NbWIrCu (space group Pmm2)
functional: PBEsol
density of states N(E) averaged over approximately E_F ± 0.2 eV: 0.612 states/eV per atom
average Fermi velocity: 4.271 10⁵ m/s
Hill shear modulus: 83.18 GPa
Young's modulus (Voigt–Reuss–Hill average): 226.3 GPa
isotropic Poisson ratio (VRH): 0.360
polycrystalline longitudinal elastic wave velocity v_l: 5.011 km s⁻¹